First-principles data

crystal; symmetry; functional; result
Y7CoS5; No. 63; r2SCAN meta-GGA; "electrons per atom (filled shells, Y 4d) 2.1; electrons per atom (filled shells, Co 3d) 7.7; band centre from the Fermi level (filled shells, Co 3d) -2.06 eV; electrons per atom (filled shells, S 3p) 4.6; band centre from the Fermi level (filled shells, S 3p) -5.40 eV"
Sc3MgO; No. 8; r2SCAN meta-GGA; "electrons per atom (filled shells, Sc 3d) 1.9; band centre from the Fermi level (filled shells, Sc 3d) -1.37 eV; electrons per atom (filled shells, O 2p) 4.9; band centre from the Fermi level (filled shells, O 2p) -6.34 eV"